4H-SiC, Cl replacing C paired with Sc replacing Si (Cl_C–Sc_Si), 4H polytype, charge 0, on the C site with 4 Si at 1.89 Å and the Si site with 4 C at 1.88 to 1.89 Å, atom: Si with 3 C at 1.85 Å and 2 Si at 2.43 to 2.45 Å, 2.7 Å from the defect
functional: r2SCAN ΔSCF
remark: such values missed their lab check; the frozen core may make Si's shifts 10 to 20% too large
Si 2p core-level shift relative to the same site in the perfect crystal: -1.37 eV
Si 2p core-level binding energy shift relative to the average over Si sites in the perfect crystal: -1.36 eV
initial-state term of ΔEB(Si 2p) (defective minus perfect crystal, same site): -0.80 eV
ΔEB(Si 2p) due to final-state effects (vs. the same site in the pristine host): -0.57 eV

structural model 3 of SiO2 on (001)-oriented Si, Si atom (bonded to 3 O at 1.63 to 1.64 Å and 1 Si at 2.32 Å; bonded to the added O; 0.3 Å into the Si from the interface) at a regular Si-Si bond with added O (charge 0; 1.5 Å into the Si from the interface) in a stack
functional: PBEsol ΔSCF on HSE06 geometries
remark: atoms' shifts narrowly missed their lab check; one small model of the interface; the frozen core made Si's shifts 12% too large in test molecules
Si 2p core-level shift relative to the same atom in the defect-free structure: 0.92 eV
initial-state component of the Si 2p CLS vs. the same atom in the defect-free cell: 0.43 eV
core-hole screening contribution to the Si 2p shift with respect to the same atom in the absence of the defect: 0.49 eV

Si4O5N2 on (001) silicon, Si atom (bonded to 1 F at 1.60 Å and 3 Si at 2.32 to 2.34 Å; bonded to the added F; 1.1 Å into the Si from the interface) at a Si dangling bond (backed by three Si, a model of the Pb1 centre) with added F (charge 0; 0.4 Å into the Si from the interface) in a stack
functional: PBEsol ΔSCF on HSE06 geometries
remark: atoms' shifts narrowly missed their lab check; one small model of the interface; the frozen core made Si's shifts 12% too large in test molecules
Si 2p core-level shift relative to the same atom in the defect-free structure: 0.96 eV
initial-state component of the Si 2p CLS vs. the same atom in the defect-free cell: 0.86 eV
core-hole screening contribution to the Si 2p shift with respect to the same atom in the absence of the defect: 0.10 eV

HfO2/SiO2 on strained Si0.75Ge0.25(001) lattice-matched in plane to Si, Si atom (bonded to 1 H at 1.49 Å, 1 O at 1.68 Å, 1 Si at 2.34 Å and 1 Ge at 2.42 Å; bonded to the added H; 0.3 Å into the Si0.75Ge0.25 from the Si0.75Ge0.25/SiO2 interface at the channel's upper face) at an O vacancy with added H and OH (charge 0; 0.2 Å into the amorphous SiO2 from the Si0.75Ge0.25/SiO2 interface at the channel's upper face) in a stack
functional: PBEsol ΔSCF on HSE06 geometries
remark: atoms' shifts narrowly missed their lab check; one small model of the interface; the alloy is an ordered stand-in; the frozen core made Si's shifts 12% too large in test molecules
Si 2p XPS chemical shift relative to the average binding energy inside defect-free Si0.75Ge0.25: 1.08 eV
initial-state contribution to the Si 2p core-level shift relative to the mean line position inside defect-free Si0.75Ge0.25: 0.69 eV
final-state contribution to the Si 2p binding-energy shift relative to the mean line inside defect-free Si0.75Ge0.25: 0.39 eV